First-principles data

Within DFT-r2SCAN, NaOH (caustic soda) in P21/c is found to have a shear modulus of 17 GPa and a Young's modulus of 43 GPa.